First-principles data

Formula	Symmetry	System	Method	Remark	Result	experiment
Al₂Cd₂O₅	Ima2, No. 46	-	PBEsol	doubtful	⟨ε∞⟩ 4.352; long-wavelength index of refraction (isotropic average) 2.086	-
MoBa₃O₆	C2/m, No. 12	-	AK13	-	⟨ε∞⟩ 4.264; long-wavelength index of refraction (isotropic average) 2.065	-
CdZn3Te4	Pm	on the lattice of MgZn3Te4	PBEsol	doubtful	⟨ε∞⟩ 8.777; long-wavelength index of refraction (isotropic average) 2.963	-
Cd₃ZnSTe₃	Cm, No. 8	-	PBEsol	doubtful	⟨ε∞⟩ 8.601; long-wavelength index of refraction (isotropic average) 2.933	-
In₂ZnSeS₃	Cm, No. 8	-	PBEsol	doubtful	⟨ε∞⟩ 6.835; long-wavelength index of refraction (isotropic average) 2.614	-
AgScBaTeSe₂	Cmc2₁, No. 36	-	PBEsol	doubtful	⟨ε∞⟩ 9.787; long-wavelength index of refraction (isotropic average) 3.128	-
CuLi₄NBrCl	Imm2, No. 44	-	PBEsol	doubtful	⟨ε∞⟩ 4.666; long-wavelength index of refraction (isotropic average) 2.160	-
RbIBr2	R-3m	-	LDA	-	⟨ε∞⟩ 3.859; long-wavelength index of refraction (isotropic average) 1.964; ne − no 0.637	-
2H-barium nickelate	-	+3% equibiaxial strain in (0001)	r2SCAN	-	⟨ε∞⟩ 5.356; long-wavelength index of refraction (isotropic average) 2.314	-
BaCsP	P4/nmm, No. 129	-	HLE16	-	⟨ε∞⟩ 4.660; long-wavelength index of refraction (isotropic average) 2.159	-
ordered Cs₂Se₀.₅S₂.₅	Cm, No. 8	at the lattice parameters of Fr₄SeS₅	r2SCAN+D4	-	⟨ε∞⟩ 3.488; long-wavelength index of refraction (isotropic average) 1.868	-
Al₂CaGe₂O₈	P3̄, No. 147	-	r2SCAN+D3(BJ)-ATM	-	⟨ε∞⟩ 2.705; long-wavelength index of refraction (isotropic average) 1.645; ne − no -0.001	Al2CaGe2O8 (phase not stated): refractive index 1.647 (at 589 nm, greatest principal value)
HgNa₂Cs₂Sb₂	R3̄m, No. 166	-	PBEsol	doubtful	⟨ε∞⟩ 6.120; long-wavelength index of refraction (isotropic average) 2.474	-
Sn4Zn2S3Se3	P3m1	-	GAM	doubtful	⟨ε∞⟩ 6.299; long-wavelength index of refraction (isotropic average) 2.510	-
Zn₄As₂IBr	I4̄, No. 82	+0.8% equibiaxial strain in (100)	PBEsol	doubtful	⟨ε∞⟩ 7.885; long-wavelength index of refraction (isotropic average) 2.808	-
CaMg2CdO4	Cmmm	+3% biaxial strain in the (001) plane	PBEsol	-	⟨ε∞⟩ 4.176; long-wavelength index of refraction (isotropic average) 2.043	-